Computed values

Calculations on a hydrogen interstitial defect (H_i) in hexagonal Ru2B3 [P6_3/mmc] with r²SCAN yield a binding energy (BE) of one additional H atom of -1.32 eV, a volume change on inserting one H atom of 3.4 Å³ and a net spin moment change of the simulation cell after inserting one hydrogen atom of 0.00 μB. With r²SCAN, we obtain for cubic NiIrSi [F-43m] a shear modulus of elasticity of 88 GPa and a tensile modulus of 234 GPa. Calculations on the (11-20) surface of V12Co8ZnSi3 [R-3m] with r²SCAN yield a surface energy of 2.5 J/m2. Calculations on orthorhombic ThTcCoSi2 [Cccm] with r²SCAN (remark: the magnetic order is undecided) yield a site magnetic moment (max.) of 0.60 μB, a saturation magnetization of 0.00 T, a magnitude of the spin polarization at the Fermi level of 0.00 % and an energy gain of the FM state over the most stable alternative spin configuration of -2 meV per magnetic atom. Calculations on the (110) facet of monoclinic Se5S [C2] with r2SCAN+rVV10 yield a surface energy of 0.2 J/m2. Calculations on triclinic GdIn11Ge6Te35Se [P1] with r2SCAN+rVV10 yield a shear modulus of elasticity of 6 GPa and a tensile modulus of 16 GPa. Calculations on interstitial He in YAl3C3 [P-31m] with r²SCAN yield a binding energy (BE) of one additional He atom of -0.56 eV, a volume change on inserting one He atom of 1.7 Å³ and a net spin moment change of the simulation cell after inserting one helium atom of 0.00 μB. With r²SCAN, we obtain for Mg23ZnSb4As4N8 [P4/mmm] a V/N of 16 A^3/atom. With HSE06, we obtain for orthorhombic BaEuWO5 [Pnma] a theoretical E_g (direct) of 1.26 eV. Calculations on SrCe6O12 [R-3] with r²SCAN yield a magnetization M of 0.1 μB per atom. Calculations on wurtzite silicon carbide with HISS yield a theoretical HISS band gap of 3.67 eV and an offset of the lowest direct gap above the band gap calculated with HISS of 2.03 eV. In experiments on it, the band gap is 3.3 eV (2H, indirect). With r²SCAN, we obtain for hexagonal Ti3AlB3Sb [P-6m2] a density of 4.87 g/cm³, a cohesive energy per atom of 5.59 eV/atom and a density of states at the Fermi level of 0.296 per eV per atom. Calculations on trigonal LiTi2N3 [P-3m1] with r²SCAN yield a ΔH_f of -1.6 eV/atom. Calculations on hexagonal yttrium orthoaluminate [P6_3cm] with HSE06 yield a theoretical VBM–CBM gap of 5.7 eV. With r2SCAN+rVV10, we obtain for trigonal LiMg2AlTeSe3 [P-3m1] a ΔH_f of -1.2 eV/atom. With r2SCAN+rVV10, we obtain for rhombohedral Na2H3IO6 [R3] a ΔH_f of -1.1 eV/atom. Calculations on orthorhombic CdBe3Se4 [Pna2_1] with HSE06 yield a theoretical E_g (direct) of 3.72 eV. Calculations on PbLaMgTaO6 [R3] with an optimally tuned hybrid with spin-orbit coupling yield a theoretical VBM–CBM gap of 4.8 eV. Calculations on triclinic Cu7HfMo3O16(CO4) [P1] with HSE06 yield a ΔH_f of -1.4 eV/atom. With HSE06+D3, we obtain for tetragonal SrLaPTe [P4/nmm] a magnetization M of 0.0 μB per atom. Calculations on the (10-11) surface of AlB2-type TaB2 [P6/mmm] with r²SCAN yield an electron work function of 4.4 eV. As measured, TaB2 (P6/mmm) has a work function of 4.06 eV (extrapolated to 0 K from linear high-temperature dependence). With r2SCAN+rVV10, we obtain for monoclinic UO2Cl2·H2O [P2_1/m] a V/N of 17 A^3/atom. Calculations on a neutral oxygen vacancy defect (Vac_O) in monoclinic Cu5Nb4O12 [C2/m] (oxygen-rich environment) with r²SCAN yield a formation enthalpy of 4.3 eV. Calculations on orthorhombic hafnium digermanide [Pmmn] with r²SCAN yield a shear modulus of elasticity of 63 GPa and a tensile modulus of 160 GPa. Calculations on trigonal RbLa3In2Te3 [P3m1] with r2SCAN+rVV10 yield an incompressibility of 40 GPa. Calculations on the (110) facet of monoclinic NiPd3Cu2In2 [C2/m] (non-spin-polarized) with r²SCAN yield a surface energy of 1.2 J/m2. With HSE06, we obtain for rhombohedral NaNb3Mo2O14 [R32] a magnetization M of 0.0 μB per atom. Calculations on monoclinic LiCa6Nb16O32 [P2] with r²SCAN yield a magnetization M of 0.0 μB per atom. Calculations on trigonal Nb3SeS4 [P3m1] with r2SCAN+rVV10 yield a density of 5.30 g/cm³, a decomposition energy (negative if stable) of 89 meV/atom, a cohesive energy per atom of 5.59 eV/atom and a density of states at the Fermi level of 0.44 per eV per atom. Calculations on tetragonal Fe4Co5 [I4/mmm] with r²SCAN yield a density of 8.41 g/cm³, a decomposition energy (negative if stable) of 51 meV/atom, a cohesive energy per atom of 4.84 eV/atom and a density of states at the Fermi level of 0.60 per eV per atom. Calculations on Li2SiTeS2 [Cmc21] with HSE06 yield a theoretical VBM–CBM gap of 3.3 eV. With r2SCAN+U+rVV10, we obtain for triclinic cesium ditungstate [P-1] a shear modulus of elasticity of 30 GPa and a tensile modulus of 77 GPa.